According to r2SCAN+rVV10 with HSE06 band edges, Pm-3m TmMg(100) on P31c Si3N4(10-10) (remark: this method failed a lab check: a barrier's change between two metals on one substrate; 4f levels left out) has a Schottky barrier height for electrons of 2.64 eV and a Schottky barrier height for holes of 3.50 eV. According to r2SCAN with HSE06 band edges, Hf3Si2 on AlGaSb2(001) (remark: this method failed a lab check: a barrier's change between two contacts on one III–V crystal; this method failed a lab check: a barrier's change between two nitrides or other such compounds on Si or Ge) has a Schottky barrier height for electrons of 0.77 eV and a Schottky barrier height for holes of 0.07 eV. At the r2SCAN with HSE06 band edges level, Mo3Ga in contact with germanium(111) (remark: this method failed its lab check) shows a Schottky barrier height for electrons of 0.54 eV and a Schottky barrier height for holes of 0.12 eV. According to r2SCAN+rVV10 with HSE06 band edges, the tantalum disilicide (10-11)/SrSi6N8(010) interface (remark: this method failed a lab check: a barrier's change between two metals on one substrate) has a Schottky barrier height for electrons of 2.26 eV and a Schottky barrier height for holes of 2.18 eV. At the r2SCAN+rVV10 with HSE06 band edges level, Pm-3m NbIr3(110) on P63/mmc InSe(0001) (remark: this method failed a lab check: a barrier's change between two metals on one substrate) shows a Schottky barrier height for electrons of 0.12 eV and a Schottky barrier height for holes of 1.00 eV. At the r2SCAN+rVV10 with HSE06 band edges level, the spinel-structured zinc gallate (001)/cobalt(0001) interface shows a Schottky barrier height for electrons of 1.14 eV. According to r2SCAN with hybrid band edges, the silicon nitride–4H-SiC interface (remark: a learned potential made the glass; this method failed a lab check: barrier for electrons) has a conduction-edge offset (Si3N4 minus 4H-SiC) of 1.14 eV. According to r2SCAN+rVV10 with HSE06 band edges, Im-3m Mo(111) on C2/c ZrMo2O8(20-1) (remark: this method failed a lab check: a barrier's change between two metals on one substrate) has a Schottky barrier height for electrons of 0.50 eV and a Schottky barrier height for holes of 3.83 eV.